At the transition-state theory on HSE06-D3(BJ)//r2SCAN+rVV10 level, the reaction [C5HF6O2]* + Ru(EtCp)2 → EtCp* + [C5HF6O2]Ru(EtCp) (Ru(EtCp)2 = bis(ethylcyclopentadienyl)ruthenium) at a full inhibitor layer of hexafluoroacetylacetone (enol) (bound by Hhfac + NH2* → C5HO2F6* + NH3; 1.7 per nm²) on amorphous Si$_{3}$N$_{4}$, surface groups: 4.3 NH$_{2}$/nm² + 4.3 NH/nm² (1.16 nm² supercell, gas pressure 10 Pa) (remark: not checked against measurements; from a constrained structure, not a true saddle; its edge-sharing tetrahedra may be unusually reactive; one patch of a glass that a learned potential made; the final products' energy is unknown; the slab has a lower form; with estimated vibrations) shows a log10 of the site-normalized net reaction rate in s⁻¹ at 150 °C, with competing channels neglected of -59.7, a log10 of the site-normalized net reaction rate in s⁻¹ at 250 °C, with competing channels neglected of -48.6 and a log10 of the site-normalized net reaction rate in s⁻¹ at 350 °C, with competing channels neglected of -41.0.
At the transition-state theory on rev-vdW-DF2//r2SCAN+rVV10 level, the reaction Ru(EtCp)(dmpd) → C14H19Ru* + H* (by C-H scission; Ru(EtCp)(dmpd) = (2,4-dimethylpentadienyl)(ethylcyclopentadienyl)ruthenium) at a full inhibitor layer of butanethiol (bound by BuSH → C4H9S* + ½ H2; 5.7 per nm²) on bare Ru(0001) (1.57 nm² cell, gas at 10 Pa) (remark: not checked against measurements; a surface atom is drawn up, over an unknown barrier; from a constrained structure, not a true saddle; the final products' energy is unknown; with estimated vibrations) shows a log10 of the site-normalized net reaction rate in s⁻¹ at 150 °C, with competing channels neglected of -59.4, a log10 of the site-normalized net reaction rate in s⁻¹ at 250 °C, with competing channels neglected of -48.3 and a log10 of the site-normalized net reaction rate in s⁻¹ at 350 °C, with competing channels neglected of -40.6.
According to transition-state theory on optB88-vdW//r2SCAN+rVV10, the reaction Ru(PhEt)(Et-chd·H)* + H2 → RuH(PhEt)* + Et-chd·H2 on amorphous Al2O3 with 7.2 OH per nm², carrying the product of O-H* + Ru(PhEt)(Et-chd) → O-Ru(PhEt)(Et-chd·H)* (1.11 nm² cell, gas at 10 Pa) (remark: not checked against measurements; a higher saddle may lie on the way; a lower path may exist; its electronic state is in doubt; one patch of a glass that a learned potential made; the slab has a lower form; with estimated vibrations) has a log10 of the site-normalized net reaction rate in s⁻¹ at 150 °C, with competing channels neglected of -12.0, a log10 of the site-normalized net reaction rate in s⁻¹ at 250 °C, with competing channels neglected of -9.0, a log10 of the site-normalized net reaction rate in s⁻¹ at 350 °C, with competing channels neglected of -6.9 and a log10 of the site-normalized net reaction rate in s⁻¹ at 450 °C, with competing channels neglected of -5.4.
At the transition-state theory on HSE06-D3(BJ)//r2SCAN+rVV10 level, the reaction O-H* + SiH(NMe2)3 → O-SiH(NMe2)2* + HNMe2 (SiH(NMe2)3 = tris(dimethylamino)silane) at a full inhibitor layer of (dimethylamino)trimethylsilane (bound by SiMe3(NMe2) + H* → SiC3H9* + C2H7N; 2.8 per nm²), less one molecule per cell, on amorphous SiO$_{2}$ with 4.1×10¹⁴ OH/cm² (1.45 nm² supercell, gas pressure 10 Pa) (remark: not checked against measurements; a higher saddle may lie on the way; an unconfirmed saddle; one patch of a glass that a learned potential made; the by-product is still bonded; the slab has a lower form; with estimated vibrations) shows a log10 of the site-normalized net reaction rate in s⁻¹ at 150 °C, with competing channels neglected of -7.5, a log10 of the site-normalized net reaction rate in s⁻¹ at 250 °C, with competing channels neglected of -6.6 and a log10 of the site-normalized net reaction rate in s⁻¹ at 350 °C, with competing channels neglected of -6.0.
According to transition-state theory on r2SCAN+rVV10, the reaction Hf(NMe2)4 → HfC8H24N4(H)* (in which the surface's O-H bond parts, with what it took from the surface in brackets; Hf(NMe2)4 = tetrakis(dimethylamido)hafnium) at a full inhibitor layer of acetylacetone (enol) (bound by Hacac + OH* → C5H7O2* + H2O; 3.3 per nm²) on amorphous HfO$_{2}$ with 6.7×10¹⁴ OH/cm² (1.19 nm² supercell, gas pressure 10 Pa) (remark: not checked against measurements; one patch of a glass that a learned potential made; the product can fall back, so it assumes a further step that takes 1 s; with estimated vibrations) has a log10 of the site-normalized net reaction rate in s⁻¹ at 150 °C, with competing channels neglected of -16.7, a log10 of the site-normalized net reaction rate in s⁻¹ at 250 °C, with competing channels neglected of -17.5 and a log10 of the site-normalized net reaction rate in s⁻¹ at 350 °C, with competing channels neglected of -18.0.
At the transition-state theory on r2SCAN+rVV10 level, the reaction WCl5 → WCl4* + Cl* at a full inhibitor layer of acetic acid (bound by AcOH → C2H3O2* + ½ H2; 7.4 per nm²) on pristine W(110) (1.48 nm² supercell, gas pressure 10 Pa) (remark: not checked against measurements; from a constrained structure, not a true saddle; the adsorbed precursor is ionized, so this holds only at about one per cell; the final products' energy is unknown; with estimated vibrations) shows a log10 of the site-normalized net reaction rate in s⁻¹ at 250 °C, with competing channels neglected of -40.6, a log10 of the site-normalized net reaction rate in s⁻¹ at 400 °C, with competing channels neglected of -31.7 and a log10 of the site-normalized net reaction rate in s⁻¹ at 550 °C, with competing channels neglected of -26.0.
At the transition-state theory on optB88-vdW//r2SCAN+rVV10 level, the reaction Mo(C6H6)2 → C12H11Mo* + H* (by C-H scission) at a full inhibitor layer of acetylacetone (enol) (bound by Hacac → C5H7O2* + ½ H2; 3.3 per nm²) on pristine Mo(110) (1.54 nm² supercell, gas pressure 10 Pa) (remark: not checked against measurements; a spectator ligand has slipped on or left its metal; a structure isn't fully relaxed; assumes that the H is carried off; with estimated vibrations) shows a log10 of the site-normalized net reaction rate in s⁻¹ at 150 °C, with competing channels neglected of -28.5, a log10 of the site-normalized net reaction rate in s⁻¹ at 250 °C, with competing channels neglected of -23.2 and a log10 of the site-normalized net reaction rate in s⁻¹ at 350 °C, with competing channels neglected of -19.6.